Simulation summary

Compound & Space group & Functional & Remark & Energy of mixing from Rh3Co3Al2 and Ag3Co3Al2 in the Pm structure [meV/atom] \\
\hline
Ag3Rh3Co6Al4 & Cm & HSEsol & doubtful: it includes the strain energy of another functional's geometry & 60.72 \\